First-principles data

Q: What does r²SCAN+SOC give for F_Cl in tetragonal Cs2NbClI5 (space group I4mm) (1 in 4)?
A: The density of states within about 0.4 eV of the Fermi level is 0.675 states/eV per atom.

Task: estimate the optB88-vdW result for Co_Ru in tetragonal YRuGa5 (space group P4/mmm) (1 in 4).
Answer: density of states within about 0.4 eV of the Fermi level 0.326 states/eV per atom

Task: estimate the r²SCAN+rVV10 result for tetragonal Ca2Au4AgAl3 (space group P-4m2).
Answer: density of states within about 0.4 eV of the Fermi level 0.393 states/eV per atom

Q: What does DFT-PBEsol give for a (010)-oriented surface of orthorhombic Y2PdAuAl4 (space group Amm2) (6.5 Å film)?
A: The work function is 4.10 eV.

Task: estimate the DFT-HSE06 result for Sn_Al in monoclinic H6AlO4I (space group C2/c) (1 in 4).
Answer: substitution energy 5.98 eV

Q: What does MS1 give for Cd_Sb (8-fold site) in tetragonal YbMnSb2 (space group P4/nmm) (1 in 16) (remark: doubtful: it includes the strain energy of another functional's geometry)?
A: The substitution energy is 0.42 eV.

Task: estimate the DFT-HSE06 result for Mo4W2Si3 (space group C2).
Answer: density of states within about 0.4 eV of the Fermi level 0.331 states/eV per atom

Task: estimate the DFT-PBEsol result for Nb_Ta (site 3 of 3) in trigonal Ta5Mo4 (space group P-3m1) (1 in 20).
Answer: density of states within about 0.4 eV of the Fermi level 0.780 states/eV per atom

Task: estimate the rev-vdW-DF2 result for a (10-10)-oriented surface of hexagonal Ti3Ir2Zn3 (space group P-62m) (6.0 Å film).
Answer: work function 4.29 eV

Task: estimate the DFT (LDA) result for a (001) film of Pb2RuBiO6 (about 8 Å thick (on the ordered crystal's own axes), with Ba for the outermost Pb).
Answer: largest spin moment on one atom 1.669 μB

Q: What does DFT-PBEsol give for C_i× in cubic PuH2 (space group Fm-3m) (24-atom cell) (remark: not the ground state)?
A: The density of states within about 0.4 eV of the Fermi level is 1.640 states/eV per atom, the spin polarisation near the Fermi level is 90.12 %, the net spin moment of the cell is 41.24 μB and the largest spin moment on one atom is 4.137 μB.

Q: What does DFT-r2SCAN give for a (111) slab of Cs2ThI6 (about 14 Å thick (on the ordered crystal's own axes), with Br for the outermost I)?
A: The ionization potential is 5.98 eV.

Task: estimate the DFT-r2SCAN result for orthorhombic Sr4MoWO8 (space group Cmmm).
Answer: volume 14.4 Å³ per atom

Q: What does N12 give for Cd substituting for Cu in Cu2ZnI4 (space group I-42m) (1 in 10) (remark: doubtful: the moment doesn't fit the electron count, so bands are partly filled on this k-mesh)?
A: The net spin moment of the cell is 0.682 μB and the largest spin moment on one atom is 0.180 μB.

Q: What does DFT-r2SCAN give for a (010)-oriented surface of monoclinic Cd4HgS4Se (space group Cm) (4.2 Å film)?
A: The electron affinity is 3.85 eV.

Task: estimate the DFT-HSE06 result for Va_Pt× (next to 2 Fe, 6 Ni and 4 Pt) in orthorhombic FePt6Ni5 (space group Cmmm) (36-atom cell, from the pure elements) (remark: doubtful: it includes the strain energy of another functional's geometry).
Answer: formation energy 1.81 eV